hydroxylated wurtzite ZnO(0001) (5.6 bridging OH/nm²), surface Zn atom (bonded to 4 O; 1.2 Å below the adsorbate-free surface's top heavy atom) beside intact adsorbed pyridine, adsorption density 0.92 nm⁻²; HSE06 ΔSCF on r2SCAN+rVV10 geometries (remark: the slab has an unscreened polarization field; the slab's own field lowers the top's lines by roughly 0.2 eV against the substrate's; a bond of the surface opens); Zn 2p3/2 binding energy shift relative to the substrate peak 0.47 eV